Crystal  Case  Method  Remark  Transition level above valence band of amorphous Si3N4 (-2/-3) [eV]  Transition level below conduction band of amorphous Si3N4 (-2/-3) [eV]  Transition level above valence band of amorphous SiO2 (-2/-3) [eV]  Transition level below conduction band of amorphous SiO2 (-2/-3) [eV]
interstitial N atom in the vicinity of the SiO2/Si3N4 interface  depth of 1.2 Å in amorphous SiO2 from interface 1, 1 N neighbor(s) in charge state +3, 3 Si neighbor(s) in charge state -3  HSE06  one site in one model; a metastable level; includes a wider rearrangement of the stack; the defect moves or rebonds away from this site; not converged with the cell's size; this method missed its lab check  1.82  2.62  4.23  3.24